According to r2SCAN meta-GGA, AgAuTi₂Zn₄ (space group P4/mmm, no. 123) (remark: doubtful: it includes the strain energy of another functional's geometry) has a formation energy referenced to the P4/mmm phases of TiAuZn₂ and TiAgZn₂ of 9.946 meV atom⁻¹.